DFT results

Crystal; Symmetry; Method; λ at the reflectance dip [nm]; Reflectivity at the bottom of the spectral dip [%]
tetragonal Pd₃PtSe₄; P4₂/m, No. 84; r2SCAN meta-GGA; 440; 35
SrYPt4Si4; P4mm; r2SCAN meta-GGA; 430; 33
tetragonal MnRhO₄; I4₁md, No. 109; r2SCAN+U; 430; 29
tetragonal LaPt₃As; I4mm, No. 107; r2SCAN meta-GGA; 610; 36
Cu10Sn3; P63/m; r2SCAN meta-GGA; 500; 56
orthorhombic Sc₂Pt; Pnma, No. 62; r2SCAN meta-GGA; 390; 36
ScAu2Ge; Cmcm; r2SCAN meta-GGA; 510; 53
Tl4Se2S; Cmcm; r2SCAN+rVV10; 490; 30
monoclinic Sr₂AgBi₂; C2/m, No. 12; r2SCAN+rVV10; 470; 37
orthorhombic Ba₃Ag₂Au; Cmmm, No. 65; r2SCAN meta-GGA; 630; 25
Y4Ru3Rh; P4/mmm; r2SCAN meta-GGA; 440; 35
Y4Rh5In; P4/mmm; r2SCAN meta-GGA; 460; 32
orthorhombic CaGa; Pnma, No. 62; r2SCAN meta-GGA; 440; 43
cubic Dy₄Ir₇Ge₆; Im-3m, No. 229; r2SCAN meta-GGA; 410; 47
tetragonal Ti₂RhGe₂; P4/mbm, No. 127; r2SCAN meta-GGA; 530; 48
orthorhombic Sc₂PtS; Cmcm, No. 63; r2SCAN meta-GGA; 680; 33